DFT results

Si substituting for P in a sheet of MgPSe3 (25% Si) was studied in DFT-LDA (remark: doubtful), where its work function equals 6.32 eV.

A thin film exposing the (110) face of Cs2Rh2NiS4 (thickness t ≈ 8 Å (ordered-cell indices), Se substitution at the outermost S sites) was studied in BEEF-vdW, where its work function equals 4.02 eV.

MnFe3Co(010) [Cm, No. 8] (film thickness 7.9 Å) was studied in DFT (PBEsol), where its work function equals 4.95 eV.

Within HSE06+D3(BJ), a nanosheet of SnTiNb2S8 [Cm, No. 8] (1L) is found to have a work function of 5.95 eV.